{"compound": "MnTiSiO₅", "space_group": "P1̄", "method": "r2SCAN+U", "maximum local moment m_max [μB]": 4.13, "Js [T]": 0.00, "ferromagnetic stabilization energy relative to the lowest competing magnetic order [meV per magnetic atom]": -1}